{"compound": "pristine (110) surface of rutile TiO2", "system": "ordered monolayer of the carboxylic acid C8H8O2 (R-COOH → RCOO* + H*, R = benzyl, H* on a surface anion), 3.49 molecules per nm², 2 per cell", "method": "rev-vdW-DF2", "remark": "sensitive to the slab's thickness", "mean number of surface anchoring bonds [per molecule]": 1.5, "average adsorbate–substrate bond length d(O–Ti) [angstrom]": 2.05}